Calculated properties

At the PBE0-D3(BJ) level, gaseous Ru(acac)2 (acac: acetylacetonato) shows an energy of the singlet relative to the triplet of 67.1 kJ/mol. According to PW6B95-D3(BJ)//ωB97X-D3(BJ), gaseous Co(CH3)(CO)2 (remark: the singlet is spin-contaminated, so the true gap may be twice this) has an energy of the singlet relative to the triplet of 40.7 kJ/mol. At the ωB97M-V//ωB97X-D3(BJ) level, gaseous Mo((CH3)3CNH)Cl3 (remark: the singlet is spin-contaminated, so the true gap may be twice this) shows an energy of the singlet relative to the triplet of 29.8 kJ/mol. According to r2SCAN-D4//ωB97X-D3(BJ), gaseous IrHCl2 (remark: the singlet is spin-contaminated, so the true gap may be twice this; strong spin-orbit coupling is left out) has an energy of the singlet relative to the triplet of 24.2 kJ/mol. According to r2SCAN-D4//ωB97X-D3(BJ), gaseous Co(OSi(NH2)3)(CO)2 (remark: a ground state's spin is unsure) has an energy of the singlet relative to the triplet of -13.3 kJ/mol. According to PBE0-D3(BJ), gaseous PdCp2 (remark: a ground state's spin is unsure) has an energy of the singlet relative to the triplet of 6.9 kJ/mol. According to PW6B95-D3(BJ)//ωB97X-D3(BJ), gaseous Cu(CH3C(O)CHC(CH2)O)(acac) (acac: acetylacetonate) (remark: the singlet is spin-contaminated, so the true gap may be twice this) has an energy of the singlet relative to the triplet of 2.4 kJ/mol. At the PBE0-D3(BJ)//ωB97X-D3(BJ) level, gaseous NiCp2 (remark: the singlet is spin-contaminated, so the true gap may be twice this) shows an energy of the singlet relative to the triplet of 39.2 kJ/mol. According to ωB97M-V//ωB97X-D3(BJ), gaseous Rh(acac) (acac: acetylacetonate) (remark: the singlet is spin-contaminated, so the true gap may be twice this; a ground state's spin is unsure) has an energy of the singlet relative to the triplet of 2.5 kJ/mol. According to r2SCAN-D4//ωB97X-D3(BJ), gaseous Rh(CH3)Cl2 has an energy of the singlet relative to the triplet of 26.4 kJ/mol. According to PBE0-D3(BJ)//ωB97X-D3(BJ), gaseous IrO(acac) (acac: acetylacetonate) (remark: the singlet is spin-contaminated, so the true gap may be twice this; strong spin-orbit coupling is left out) has an energy of the singlet relative to the triplet of 6.2 kJ/mol. At the PBE0-D3(BJ)//ωB97X-D3(BJ) level, gaseous IrCl2I (remark: the singlet is spin-contaminated, so the true gap may be twice this; strong spin-orbit coupling is left out) shows an energy of the singlet relative to the triplet of 24.1 kJ/mol.